Calculated properties

With DFT (PBE), we obtain for the (11-20) surface of Pb4SnSe5 (R-3m) (6.6 Å film) an average nearest-neighbor distance of 2.821 Å, a slab thickness between the outermost nuclei of 4.410 Å and a minimum nearest-neighbour distance of 2.687 Å.
With DFT (PBE), we obtain for KScSTe(11-20) (R3m) (film 8.1 angstroms in thickness) an average nearest-neighbor distance of 2.721 Å, a slab thickness between the outermost nuclei of 7.032 Å and a minimum nearest-neighbour distance of 2.454 Å.
Calculations on AgCuAl(1 0 0) (C2/m) (film 19.7 angstroms in thickness) with DFT (PBEsol) yield an average nearest-neighbor distance of 2.627 Å, a slab thickness between the outermost nuclei of 17.82 Å and a minimum nearest-neighbour distance of 2.537 Å.
With DFT (PBEsol), we obtain for Fe2Ni3Al5(0 1 0) (C2/m) (film 4.0 angstroms in thickness) (remark: doubtful) an average nearest-neighbor distance of 2.434 Å, a slab thickness between the outermost nuclei of 2.755 Å and a minimum nearest-neighbour distance of 2.311 Å.
Calculations on the (110) surface of TiRu2Cu (P4/mmm) (6.5 Å film) with DFT (PBEsol) yield an average nearest-neighbor distance of 2.523 Å, a slab thickness between the outermost nuclei of 4.511 Å and a minimum nearest-neighbour distance of 2.468 Å.
Calculations on Pb3SeTe2(1 1 0) (I4/mmm) (film 12.7 angstroms in thickness) with DFT (PBEsol) yield an average nearest-neighbor distance of 2.977 Å, a slab thickness between the outermost nuclei of 9.795 Å and a minimum nearest-neighbour distance of 2.827 Å.
With DFT (PBEsol), we obtain for a (010) film of NiSi (approx. thickness 10 Å, Pt instead of the outermost Ni) an average nearest-neighbor distance of 2.326 Å, a z_max − z_min of the atomic positions of 8.343 Å and a distance from a substituent to the closest unsubstituted atom of the slab of 2.341 Å.
Calculations on a (001) film of BaCl2 (approx. thickness 9 Å, Br instead of the outermost Cl) with DFT (PBEsol) yield an average nearest-neighbor distance of 3.045 Å, a z_max − z_min of the atomic positions of 8.413 Å and a distance from a substituent to the closest unsubstituted atom of the slab of 3.150 Å.